Simulation summary

Within r²SCAN+rVV10 shifted to the HSE06 gap, ordered AuGa0.5Al0.5Se2 (I-4, tetragonal) is found to have a refractive index at 589 nm (E ⊥ c) of 3.26 and a refractive index along the c axis at 589 nm of 3.09. Within r²SCAN shifted to the HSE06 gap, Na2SrZn2O4 (C2/m, monoclinic) is found to have a refractive index for 589 nm light polarised at an angle of 20° to the a-axis of 1.76, a refractive index along the b axis at 589 nm of 1.80 and a refractive index at 589 nm at 56° to the c axis of 1.90. ordered AlSBr0.5Cl0.5 (Cm, monoclinic) was studied in r²SCAN+rVV10 shifted to the HSE06 gap, where its refractive index at 589 nm at 56° to the c axis equals 1.92, its refractive index along the b axis at 589 nm equals 1.98 and its refractive index for 589 nm light polarised at an angle of 29° to the a-axis equals 2.01. Rb2NaAl3F12 (R-3m, rhombohedral) was studied in r²SCAN shifted to the HSE06 gap, where its refractive index at 589 nm (E ⊥ c) equals 1.38 and its refractive index along the c axis at 589 nm equals 1.37. Within r²SCAN+rVV10 shifted to the HSE06 gap, ZrS2 (zirconium(IV) sulfide) (I4/m, tetragonal) is found to have a refractive index at 589 nm (E ⊥ c) of 3.15 and a refractive index along the c axis at 589 nm of 3.47. In the lab, ZrS2 (P-3m1) shows a refractive index of 3.14 (in the basal plane) and a refractive index of 1.74 (along c). Within r²SCAN shifted to the HSE06 gap, Sr2CuFeO3S (P4/nmm, tetragonal) is found to have a refractive index at 589 nm (E ⊥ c) of 2.38 and a refractive index along the c axis at 589 nm of 2.26. Within r²SCAN+U shifted to the HSE06 gap, FeCm2SbO7 (Imma, orthorhombic) is found to have a refractive index n_a at 589 nm of 2.21, a refractive index along the b axis at 589 nm of 2.14 and a refractive index along the c axis at 589 nm of 2.16. Within r²SCAN+rVV10 shifted to the HSE06 gap, Nb2SiTe4 (P-1) is found to have a n(589 nm) at 29° from the b axis of 3.78, a refractive index for 589 nm light polarised at an angle of 17° to the a-axis of 4.66 and a refractive index along the c axis at 589 nm of 4.59. SrAl2O(BO3)2 (R32, rhombohedral) was studied in r²SCAN shifted to the HSE06 gap, where its refractive index at 589 nm (E ⊥ c) equals 1.55 and its refractive index along the c axis at 589 nm equals 1.51. Within r²SCAN+rVV10 shifted to the HSE06 gap, CsAgCu2Br4 (I222) is found to have a refractive index n_a at 589 nm of 1.93, a refractive index along the b axis at 589 nm of 1.89 and a refractive index along the c axis at 589 nm of 1.90. Within r²SCAN+rVV10 shifted to the HSE06 gap, InGaTe3 (Cc, monoclinic) is found to have a refractive index at 589 nm at 34° to the c axis of 3.70, a refractive index along the b axis at 589 nm of 3.67 and a refractive index for 589 nm light polarised at an angle of 54° to the a-axis of 4.04. Cs2SrMgF6 (P4/mmm, tetragonal) was studied in r²SCAN shifted to the HSE06 gap, where its refractive index at 589 nm (E ⊥ c) equals 1.51 and its refractive index along the c axis at 589 nm equals 1.50. Y3Fe4CmO12 (Pm) was studied in r²SCAN+U shifted to the HSE06 gap, where its refractive index along the b axis at 589 nm equals 2.25, its refractive index for 589 nm light polarised at an angle of 6° to the a-axis equals 2.28 and its refractive index approximately perpendicular to (001) at a wavelength of 589 nm equals 2.30. AgNpO4 (P21/c, monoclinic) was studied in r²SCAN shifted to the HSE06 gap + spin-orbit coupling, where its refractive index at 589 nm at 23° to the c axis equals 2.50, its refractive index along the b axis at 589 nm equals 2.69 and its refractive index for 589 nm light polarised at an angle of 41° to the a-axis equals 3.56. CsHgAsS3 (P21/c) was studied in r²SCAN+rVV10 shifted to the HSE06 gap, where its index of refraction at 589 nm approximately perpendicular to the bc-plane equals 2.30, its refractive index at 589 nm at 10° to the c axis equals 2.52 and its refractive index along the b axis at 589 nm equals 2.56. Within r²SCAN shifted to the HSE06 gap, La4Au2O9 (Pbcn, orthorhombic) is found to have a refractive index n_a at 589 nm of 2.29, a refractive index along the b axis at 589 nm of 2.06 and a refractive index along the c axis at 589 nm of 2.28.